Simulation summary

Mg2AgZn in Fm-3m (at 8 GPa) was studied in LDA, where its density of electronic states g(E) within roughly 0.2 eV on either side of the Fermi level equals 0.248 states/eV per atom and its mean Fermi speed equals 13.10 10⁵ m/s.